the reaction Ru(C2H5)Cp(CO)* → RuCp(CO)* + C2H5* on Ru(0001) | optB88-vdW//rev-vdW-DF2 (remark: the same calculation in rev-vdW-DF2 missed its lab check) | E$_{TS}$ − E$_{IS}$, with the adsorbed reactant as initial state 0.31 eV
non-crystalline In–Ga–Zn oxide with [In]:[Ga]:[Zn] = 2:1:3, In atom (neighbours O at 2.08, 2.10, 2.14, 2.16 and 2.16 Å; nearest metal Zn at 2.93 Å; 5.45 Å from the defect) at an O vacancy (charge +1; the missing O was bonded to 2 In and 2 Zn; nearest metals In at 1.8 Å, Zn at 1.8 Å, Zn at 2.4 Å, In at 2.4 Å and Zn at 3.7 Å) | DFT (r2SCAN) (remark: not checked against measurements; a learned potential made the glass; it may ionize in a larger cell; this method's Ga and In couplings were 30 to 70% too small in two measured radicals; the isotropic part lacks core polarization; this form is never the stable one in HSE06) | isotropic ¹¹⁵In HFCC 58.0 MHz | ¹¹⁵In A-tensor principal value (smallest by absolute value) 54.9 MHz | ¹¹⁵In hyperfine interaction along the principal axis of second-strongest coupling 55.5 MHz | largest-magnitude principal value of the ¹¹⁵In hyperfine tensor 63.5 MHz
non-crystalline In–Ga–Zn oxide with [In]:[Ga]:[Zn] = 2:1:2, O atom (bonded to 1 In, 1 Ga and 2 Zn; 3.39 Å from the defect) at an O vacancy holding one H (charge +1; as H on metal; the missing O was bonded to 2 In and 2 Zn; nearest metals Zn at 1.8 Å, Zn at 1.9 Å, In at 2.2 Å, In at 2.6 Å and Ga at 3.4 Å) | HSE06 on r²SCAN geometries (remark: such values missed their lab check; a learned potential made the glass) | ¹⁷O quadrupole coupling constant (C_Q) 1.50 MHz
AlMeCl2 adsorbed on amorphous SiO2 with 4.1 OH per nm², coverage 0.69 × 10¹⁴ cm⁻², molecular state | r²SCAN+rVV10 (remark: this method missed its lab check; one small patch, and a learned potential made the glass; counts from the monomer, though the vapour can be largely dimers; the surface is metastable, as it has a lower form) | adsorption energy E$_{ads}$ (negative = exothermic) -1.74 eV